{"compound": "Ni vacancy on Ni/Si-terminated δ-Ni2Si(101)", "system": "unreconstructed surface, lowest-energy termination", "method": "DFT-PBEsol", "remark": "the same calculation in r2SCAN missed its lab check on pure metals' adatoms", "hopping barrier along [010] [eV]": 0.73, "diffusion activation energy Q = E_f + Em along [010], stoichiometric crystal at 300 °C [eV]": 1.11, "Em (⊥ [010]) [eV]": 1.75, "E_f + Em, diffusion ⊥ [010], stoichiometric, 300 °C [eV]": 2.13}